Calculated properties

[ωB97M-V//ωB97X-D3(BJ)] gaseous Zr(vinyl)4, name: tetravinylzirconium: C 2p character of the orbital vacated on vertical ionization = 63 %, H 1s character of the orbital vacated on vertical ionization = 18 %, Zr 5s character of the orbital vacated on vertical ionization = 10 %, C 2s character of the orbital vacated on vertical ionization = 6 %, rms radius of the orbital vacated by ionization without geometry relaxation = 2.5 Å
[r2SCAN+rVV10] t-phase Hf₀.₅Zr₀.₅O₂ (space group P42/nmc), clamped to the polar phase's (101) plane at 0% biaxial strain, in its own lowest orientation, one quasi-random Hf16Zr16O64 cell: CN_eff(Hf) = 6.6, mean bond length around Hf = 2.139 Å, CN_eff(Zr) = 6.7, mean bond length around Zr = 2.152 Å, CN_eff(O) = 3.3, mean bond length around O = 2.145 Å
[RPBE//r2SCAN+rVV10] otherwise H-covered Si(001)-2×1 with rebonded SB steps, reaction SiHCl3(g) → SiHCl2* + Cl* (dissociative adsorption) at two neighbouring rebonded atoms at a step's foot (bare Si and bare Si), 4.73 nm² cell (remark: r2SCAN+rVV10 missed its lab check on barriers; a barrierless path may exist; a lower path may exist): activation energy from the adsorbed state = 0.20 eV, apparent activation energy (TS relative to the separated reactants) = 0.45 eV, reverse activation energy = 2.27 eV, overall energy barrier (largest rise from any state to a later one) = 0.45 eV
[HSE06 hybrid DFT] GeO₂ layer on the (110) surface of germanium, Ge atom (bonded to 4 Ge at 2.45 to 2.46 Å; 6.9 Å into the Ge from the interface) in a stack (remark: one small model of the interface): q_IAO(Ge) in the ground state = 0.00 e